DFT (PBEsol) run on 2H-CuAlO2 [P63/mmc], neutral Al-on-Cu antisite, 32-atom cell finished: mean outward relaxation of the nearest neighbours around the defect = 0.026 Å, displacement d_max of the most displaced host atom = 0.026 Å
DFT (r2SCAN) run on Pt2Ni2SiGe3 [Pm], neutral Ge-on-Ni antisite (next to 4 Ge, 4 Pt and 2 Si), 32-atom cell finished: mean outward relaxation of the nearest neighbours around the defect = 0.106 Å, displacement d_max of the most displaced host atom = 0.409 Å
DFT (r2SCAN) run on Zr2Fe [I4/mcm], (101) surface, 10.4 Å film finished: DOS near EF (about ±0.2 eV) = 1.092 states/eV per atom
PET-OMat-S (machine-learned potential) run on triclinic In6PAs5 [P1, No. 1], neutral In monovacancy (site 6 of 6), 24-atom supercell, referenced to the pure elements finished: defect formation enthalpy ΔHf = 3.34 eV